{"compound": "SbCl5", "space_group": "P21/c", "method": "vdW-DF3-opt2", "conduction-band effective mass [m₀]": 0.86}
{"compound": "Ca2Ta2O7", "space_group": "Fd-3m", "system": "-0.8% uniaxial strain along [111]", "method": "DFT-r2SCAN", "conduction-band effective mass [m₀]": 0.70}
{"compound": "Al5Ga2P6As", "space_group": "R3m", "system": "at 3 GPa", "method": "DFT-r2SCAN", "conduction-band effective mass [m₀]": 0.33}
{"compound": "cubic BaTiO3", "space_group": "Pm-3m", "system": "P = 8 GPa", "method": "DFT-r2SCAN", "conduction-band effective mass [m₀]": 0.61, "lab value": "BaTiO3 (phase not stated) at ambient pressure: electron mass 10 m_e (smallest effective mass, slightly oxygen-deficient)"}